{"compound": "Cs2MgPb", "space_group": "Cmcm, #63", "method": "PBEsol", "shear modulus (Hill average) [GPa]": 4.97, "Young's modulus (Hill average) [GPa]": 12.93, "Poisson's ratio (Hill average)": 0.300, "longitudinal speed of sound in a polycrystal [km/s]": 1.983, "transverse speed of sound in a polycrystal [km/s]": 1.059, "elastic Debye temperature [K]": 97.90}
{"compound": "MnNi6", "space_group": "C2/m, #12", "method": "MEAM (force field)", "shear modulus (Hill average) [GPa]": 81.11, "Young's modulus (Hill average) [GPa]": 211.7, "Poisson's ratio (Hill average)": 0.305, "longitudinal speed of sound in a polycrystal [km/s]": 5.772, "transverse speed of sound in a polycrystal [km/s]": 3.058, "elastic Debye temperature [K]": 455.7}
{"compound": "Ta2Ni2Zn3", "space_group": "C2/m, #12", "method": "MACE-MPA-0 (machine-learned potential)", "shear modulus (Hill average) [GPa]": 60.15, "Young's modulus (Hill average) [GPa]": 157.4, "Poisson's ratio (Hill average)": 0.308, "longitudinal speed of sound in a polycrystal [km/s]": 4.399, "transverse speed of sound in a polycrystal [km/s]": 2.316, "elastic Debye temperature [K]": 317.7}
{"compound": "Ni2Ag2Sn3", "space_group": "Amm2, #38", "method": "PET-OMat-S (machine-learned potential)", "shear modulus (Hill average) [GPa]": 19.90, "Young's modulus (Hill average) [GPa]": 54.85, "Poisson's ratio (Hill average)": 0.379, "longitudinal speed of sound in a polycrystal [km/s]": 3.487, "transverse speed of sound in a polycrystal [km/s]": 1.542, "elastic Debye temperature [K]": 192.4}
{"compound": "Ba3Sc2Cu2O5S2", "space_group": "I4/mmm", "method": "MACE-MPA-0 (machine-learned potential)", "shear modulus (Hill average) [GPa]": 41.36, "Young's modulus (Hill average) [GPa]": 106.2, "elastic constant C11 [GPa]": 147.3, "elastic constant C12 [GPa]": 84.41, "elastic constant C13 [GPa]": 53.27, "elastic constant C33 [GPa]": 93.67}
{"compound": "AgCdSbS4", "space_group": "I-4, #82", "system": "on the lattice of AgCdPS4", "method": "PBEsol", "shear modulus (Hill average) [GPa]": 10.13, "Young's modulus (Hill average) [GPa]": 27.68, "elastic constant C11 [GPa]": 49.09, "elastic constant C12 [GPa]": 22.44, "elastic constant C13 [GPa]": 32.59}
{"compound": "CaZnAsH", "space_group": "R-3m, #166", "method": "MACE-MPA-0 (machine-learned potential)", "shear modulus (Hill average) [GPa]": 39.47, "Young's modulus (Hill average) [GPa]": 94.69, "elastic constant C11 [GPa]": 109.0, "elastic constant C12 [GPa]": 32.62, "elastic constant C13 [GPa]": 22.43, "elastic constant C33 [GPa]": 100.8}
{"compound": "beta-TeO3", "method": "r²SCAN", "shear modulus (Hill average) [GPa]": 117.3, "Young's modulus (Hill average) [GPa]": 261.9, "elastic constant C11 [GPa]": 233.1, "elastic constant C12 [GPa]": -21.55, "elastic constant C13 [GPa]": 93.56, "elastic constant C33 [GPa]": 303.1}
{"compound": "V2Pd3Pt3", "space_group": "Fmmm, #69", "method": "MACE-MPA-0 (machine-learned potential)", "shear modulus (Hill average) [GPa]": 104.4, "Young's modulus (Hill average) [GPa]": 269.2, "Poisson's ratio (Hill average)": 0.289, "longitudinal speed of sound in a polycrystal [km/s]": 5.026, "transverse speed of sound in a polycrystal [km/s]": 2.738, "elastic Debye temperature [K]": 368.7}
{"compound": "CsKS", "space_group": "Pnma, #62", "method": "r²SCAN", "shear modulus (Hill average) [GPa]": 9.46, "Young's modulus (Hill average) [GPa]": 24.49, "Poisson's ratio (Hill average)": 0.294, "longitudinal speed of sound in a polycrystal [km/s]": 3.172, "transverse speed of sound in a polycrystal [km/s]": 1.714}
{"compound": "RhZn7", "space_group": "Fm-3m, #225", "method": "SG4", "shear modulus (Hill average) [GPa]": 44.68, "Young's modulus (Hill average) [GPa]": 119.8, "elastic constant C11 [GPa]": 155.1, "elastic constant C12 [GPa]": 110.7, "elastic constant C44 [GPa]": 71.22, "Poisson's ratio (Hill average)": 0.341}
{"compound": "MgZn3SeTe3", "space_group": "R3m, #160", "system": "on the lattice of MgCd3SeTe3", "method": "PET-MAD-S 1.6+D3(BJ) (machine-learned potential)", "shear modulus (Hill average) [GPa]": 19.20, "Young's modulus (Hill average) [GPa]": 45.03, "elastic constant C11 [GPa]": 53.05, "elastic constant C12 [GPa]": 10.48, "elastic constant C13 [GPa]": 6.21, "elastic constant C33 [GPa]": 54.46}
{"compound": "NaPbCoH6", "space_group": "F-43m", "method": "MACE-MPA-0 (machine-learned potential)", "shear modulus (Hill average) [GPa]": 10.67, "Young's modulus (Hill average) [GPa]": 29.46, "elastic constant C11 [GPa]": 61.56, "elastic constant C12 [GPa]": 31.18, "elastic constant C44 [GPa]": 8.39, "Poisson's ratio (Hill average)": 0.381}
{"compound": "Ti3Mo2C2N3", "space_group": "R3m, #160", "method": "PET-OMat-S (machine-learned potential)", "shear modulus (Hill average) [GPa]": 133.5, "Young's modulus (Hill average) [GPa]": 343.8, "elastic constant C11 [GPa]": 443.6, "elastic constant C12 [GPa]": 165.7, "elastic constant C13 [GPa]": 200.6, "elastic constant C33 [GPa]": 405.1}
{"compound": "TaNi6As", "space_group": "P4/mmm, #123", "method": "MACE-MPA-0 (machine-learned potential)", "shear modulus (Hill average) [GPa]": 67.29, "Young's modulus (Hill average) [GPa]": 180.0, "elastic constant C11 [GPa]": 261.6, "elastic constant C12 [GPa]": 147.9, "elastic constant C13 [GPa]": 147.2, "elastic constant C33 [GPa]": 255.4}
{"compound": "Be3Zn3SeTe5", "space_group": "P3m1, #156", "method": "MACE-MPA-0 (machine-learned potential)", "shear modulus (Hill average) [GPa]": 26.55, "Young's modulus (Hill average) [GPa]": 68.72, "elastic constant C11 [GPa]": 92.90, "elastic constant C12 [GPa]": 40.59, "elastic constant C13 [GPa]": 28.76, "elastic constant C33 [GPa]": 119.5}
{"compound": "NbFe3", "space_group": "Pm-3m", "system": "on the lattice of VFe3", "method": "MACE-MPA-0 (machine-learned potential)", "shear modulus (Hill average) [GPa]": 92.29, "Young's modulus (Hill average) [GPa]": 250.7, "elastic constant C11 [GPa]": 356.4, "elastic constant C12 [GPa]": 264.8, "elastic constant C44 [GPa]": 147.1, "Poisson's ratio (Hill average)": 0.358}
{"compound": "AgCuHgZrS4", "space_group": "I-4, #82", "method": "PET-OMAD-S (machine-learned potential)", "shear modulus (Hill average) [GPa]": 13.70, "Young's modulus (Hill average) [GPa]": 38.53, "elastic constant C11 [GPa]": 81.92, "elastic constant C12 [GPa]": 63.47, "elastic constant C13 [GPa]": 61.79, "elastic constant C33 [GPa]": 78.69}
{"compound": "Cd3BN3", "space_group": "P4/mmm, #123", "method": "SevenNet-l3i5 (machine-learned potential)", "shear modulus (Hill average) [GPa]": 24.55, "Young's modulus (Hill average) [GPa]": 67.58, "elastic constant C11 [GPa]": 149.3, "elastic constant C12 [GPa]": 67.79, "elastic constant C13 [GPa]": 61.10, "elastic constant C33 [GPa]": 142.8}
{"compound": "LaHO2", "space_group": "P2_1/m, #11", "method": "PBEsol", "shear modulus (Hill average) [GPa]": 39.17, "Young's modulus (Hill average) [GPa]": 102.9, "Poisson's ratio (Hill average)": 0.314, "longitudinal speed of sound in a polycrystal [km/s]": 5.144, "transverse speed of sound in a polycrystal [km/s]": 2.679}
{"compound": "SeO2", "space_group": "Fm-3m", "method": "optB88-vdW", "shear modulus (Hill average) [GPa]": 52.28, "Young's modulus (Hill average) [GPa]": 141.4, "energy relative to the P1 structure [meV/atom]": 332.7, "Poisson's ratio (Hill average)": 0.352, "longitudinal speed of sound in a polycrystal [km/s]": 6.592}
{"compound": "LaHfSbO6", "space_group": "P312, #149", "method": "MACE-MPA-0 (machine-learned potential)", "shear modulus (Hill average) [GPa]": 54.58, "Young's modulus (Hill average) [GPa]": 142.4, "elastic constant C11 [GPa]": 236.9, "elastic constant C12 [GPa]": 107.0, "elastic constant C13 [GPa]": 80.13, "elastic constant C33 [GPa]": 137.3}
{"compound": "Cu2HgPbS2Te2", "space_group": "Fmm2, #42", "method": "PET-OMAD-S (machine-learned potential)", "shear modulus (Hill average) [GPa]": 10.09, "Young's modulus (Hill average) [GPa]": 28.48, "Poisson's ratio (Hill average)": 0.411, "longitudinal speed of sound in a polycrystal [km/s]": 3.127, "transverse speed of sound in a polycrystal [km/s]": 1.212, "elastic Debye temperature [K]": 138.4}
{"compound": "BaCa3S4", "space_group": "P4/mmm", "system": "on the lattice of BaSr3S4", "method": "SevenNet-l3i5 (machine-learned potential)", "shear modulus (Hill average) [GPa]": 20.55, "Young's modulus (Hill average) [GPa]": 50.26, "elastic constant C11 [GPa]": 61.83, "elastic constant C12 [GPa]": 17.79, "elastic constant C13 [GPa]": 16.46, "elastic constant C33 [GPa]": 48.76}